HfZrC2 (space group P-3m1) | MACE-MPA-0 (machine-learned potential) | total energy with respect to the P63/mmc-ordered phase: 6.825 meV per atom
Lu₂AsTe (space group No. 156) | HSE (remark: doubtful: it includes the strain energy of another functional's geometry) | total energy with respect to the P63/mmc-ordered phase: 54.46 meV per atom